Calculated properties

Within harmonic transition-state theory on optB88-vdW//rev-vdW-DF2, the reaction SiH2Br* → SiHBr* + H* on Mo(110) (remark: the same calculation in rev-vdW-DF2 missed its lab check on barriers) is found to have a log10 of the forward rate constant in s⁻¹ at 200 °C of 12.5, a log10 of the forward rate constant in s⁻¹ at 300 °C of 12.6, a log10 of the forward rate constant in s⁻¹ at 400 °C of 12.8 and a base-10 logarithm of the per-site reverse rate constant in s⁻¹ at 300 °C and unit coverages of 8.2. the reaction Ru(acac)2(CO)2* → Ru(CH3C(O)CHC(CH2)O)(acac)(CO)2* + H* on Ru(0001) precovered with 1.9 acac per nm² (1.59 nm² cell, acac: acetylacetonate) was studied in harmonic transition-state theory on RPBE//rev-vdW-DF2 (remark: may be too fast, as any rise to the separated fragments isn't counted; the reactant is unbound in this method, so this means little), where its log10 of the forward rate constant in s⁻¹ at 200 °C equals 10.6, its log10 of the forward rate constant in s⁻¹ at 300 °C equals 11.0 and its log10 of the forward rate constant in s⁻¹ at 400 °C equals 11.2.